Simulation summary

r2SCAN meta-GGA run on YAl3N4 [Cm, no. 8], In dopant on an Al site, chemically ordered alloy, 2a site, 4 N neighbors, mean bond length 1.96 Å (remark: this charge state isn't settled) finished: closest indium–nitrogen distance, charge state +1 = 2.13 Å, distance of the In atom from the lattice site, charge +1 = 0.07 Å
r2SCAN meta-GGA run on GaAl7N8 [Cm, no. 8], In dopant on an Al site, chemically ordered alloy, 2a site, 4 N neighbors, mean bond length 1.90 Å finished: closest indium–nitrogen distance, charge state 0 = 2.08 Å, distance of the In atom from the lattice site, charge 0 = 0.00 Å
r2SCAN meta-GGA run on AlN, In dopant on an Al site finished: closest indium–nitrogen distance, charge state 0 = 2.08 Å, distance of the In atom from the lattice site, charge 0 = 0.01 Å
DD-RSH-CAM run on ScAl7N8 [Cm, no. 8], In dopant on an Al site, chemically ordered alloy, 2a site, 4 N neighbors, mean bond length 1.91 Å (remark: this charge state isn't settled) finished: closest indium–nitrogen distance, charge state -2 = 2.20 Å, distance of the In atom from the lattice site, charge -2 = 0.15 Å